{"formula": "AlN (aluminum nitride)", "sg": "P6_3mc, hexagonal", "case": "ordered substitutional alloy with Ga occupying 1/4 of the Al sites, wurtzite phase, neutral P3m1 Al3GaN4 cell with complete (0001) layers of Ga, sheared on the (10-10) plane in the [-12-10] direction, remaining stresses relaxed to zero", "xc": "r2SCAN meta-GGA", "remark": "not checked against measurements; earlier instabilities weren't tested", "ideal shear strength (first maximum of the true stress) [GPa]": 20.3, "engineering shear strain at peak shear stress [%]": 24.5, "change in ideal shear strength relative to the pure host [%]": 2.1}
{"formula": "GaN (gallium nitride)", "sg": "P6_3mc, hexagonal", "case": "B4 structure, fully relaxed (pure) shear in the (10-10)[0001] system", "xc": "r2SCAN meta-GGA", "remark": "this method missed its lab check; in r2SCAN an instability sets in before the peak; the crystal gives way abruptly", "ideal shear strength (first maximum of the true stress) [GPa]": 28.3}